Computed values

We ran revTPSS on rutile vanadium dioxide (P42/mnm) and found that its electronic density of states near the Fermi level (within about 0.2 eV) is 0.856 states/eV per atom.
When monoclinic AgIn4AuSn4 (C2) (biaxial ε_∥ = +1.6%, (010) plane) is calculated with DFT (PBE) (remark: doubtful), the electronic density of states near the Fermi level (within about 0.2 eV) is 0.502 states/eV per atom.
We ran vdW-DF-cx on Ni3Ag3Sn2 (P4mm) (+1.5% shear strain between [110] and [001]) and found that its electronic density of states near the Fermi level (within about 0.2 eV) is 0.613 states/eV per atom, its elastic strain energy is 0.558 meV atom⁻¹ and its shear stress σ_s is 0.761 GPa.
We ran DFT (PBE) on monoclinic Au7Zn (P2/m) (+1.5% strain along [010], no Poisson relaxation) and found that its electronic density of states near the Fermi level (within about 0.2 eV) is 0.295 states/eV per atom.
When trigonal WReSeTe3 (P3m1) is calculated with rev-vdW-DF2, the electronic density of states near the Fermi level (within about 0.2 eV) is 0.557 states/eV per atom.
When sudburyite (palladium antimonide) (initial structure: P63/mmc) is calculated with LAK, the electronic density of states near the Fermi level (within about 0.2 eV) is 0.460 states/eV per atom.
We ran DFT (PBE) on trigonal NbMoN2 (P-3m1) (+3% strain along [0001], no Poisson relaxation) and found that its electronic density of states near the Fermi level (within about 0.2 eV) is 0.430 states/eV per atom and its σ (uniaxial, tension positive) is 21.18 GPa.
When Ga4P3As (R-3m) (on the lattice of In4P3As) is calculated with DFT (PBEsol), the electronic density of states near the Fermi level (within about 0.2 eV) is 0.503 states/eV per atom.
When trigonal In2GaN2Sb (P3m1) is calculated with r2SCAN+rVV10, the electronic density of states near the Fermi level (within about 0.2 eV) is 0.186 states/eV per atom.
When hexagonal Ta4VN5 (P-6m2) (biaxial ε_∥ = +1.6%, (0001) plane) is calculated with SCAN, the electronic density of states near the Fermi level (within about 0.2 eV) is 0.059 states/eV per atom, the elastic strain energy is 12.21 meV atom⁻¹ and the ⟨σ_∥⟩ (tension positive) is 12.07 GPa.
We ran DFT (PBEsol) on hexagonal InCuSn2 (P-6m2) (same cell size and shape as AuCuSn2) and found that its electronic density of states near the Fermi level (within about 0.2 eV) is 0.366 states/eV per atom.
We ran DFT (PBE) on ZrTa2TiSi4 (Pmm2) (remark: doubtful: the k-mesh, or the interpolation on it, may be too coarse) and found that its electronic density of states near the Fermi level (within about 0.2 eV) is 0.474 states/eV per atom.
When hexagonal TiSeTe (P-6m2) (same cell size and shape as MoSeTe) is calculated with DFT (PBE), the electronic density of states near the Fermi level (within about 0.2 eV) is 0.658 states/eV per atom.
We ran DFT (LDA) on hexagonal ordered Zr0.5Ti0.5N (P-6m2) and found that its electronic density of states near the Fermi level (within about 0.2 eV) is 0.266 states/eV per atom.
When monoclinic SnMoS4 (Cm) (+0.8% uniaxial strain parallel to [010]) is calculated with DFT (LDA), the electronic density of states near the Fermi level (within about 0.2 eV) is 0.316 states/eV per atom, the elastic strain energy is 0.500 meV atom⁻¹ and the σ (uniaxial, tension positive) is 1.070 GPa.
We ran r2SCAN+D3(BJ)-ATM+SOC on In2AlNAs2 (Imm2) and found that its electronic density of states near the Fermi level (within about 0.2 eV) is 0.047 states/eV per atom.
We ran DFT (PBEsol) on cubic Ti3InN4 (Pm-3m) and found that its electronic density of states near the Fermi level (within about 0.2 eV) is 0.460 states/eV per atom.
We ran AM05 on Nb5Mo3 (R32) (remark: doubtful) and found that its electronic density of states near the Fermi level (within about 0.2 eV) is 1.143 states/eV per atom.
We ran DFT (PBEsol) on tetragonal CuBiO2 (P4mm) (at a pressure of 8 GPa) and found that its electronic density of states near the Fermi level (within about 0.2 eV) is 0.165 states/eV per atom and its mean carrier speed at the Fermi energy is 5.609 10⁵ m/s.
We ran DFT (PBE) on layered perovskite Sr2MoO4 (I4/mmm) (-1.6% biaxial strain in the (100) plane) and found that its electronic density of states near the Fermi level (within about 0.2 eV) is 0.365 states/eV per atom.
When trigonal barium disilicide (P-3m1) ([11-20]–[0001] shear strain: +1.5%) is calculated with DFT (PBE), the electronic density of states near the Fermi level (within about 0.2 eV) is 0.330 states/eV per atom, the elastic strain energy is 0.851 meV atom⁻¹ and the shear stress σ_s is 0.710 GPa.
When B2 RhAl (Pm-3m) is calculated with DFT (PBE), the electronic density of states near the Fermi level (within about 0.2 eV) is 0.262 states/eV per atom, the Hill shear modulus is 89.34 GPa, the modulus of elasticity (Hill average) is 232.4 GPa, the C11 is 283.0 GPa, the C12 is 149.8 GPa and the C44 is 108.7 GPa.
When hexagonal InTaSe4 (P-6m2) is calculated with rev-vdW-DF2, the electronic density of states near the Fermi level (within about 0.2 eV) is 0.812 states/eV per atom.
When alpha-NiS (P63/mmc) (+2.4% biaxial strain in the (0001) plane) is calculated with DFT (r2SCAN), the electronic density of states near the Fermi level (within about 0.2 eV) is 0.643 states/eV per atom, the mean carrier speed at the Fermi energy is 3.546 10⁵ m/s, the elastic strain energy is 10.72 meV atom⁻¹ and the ⟨σ_∥⟩ (tension positive) is 5.593 GPa.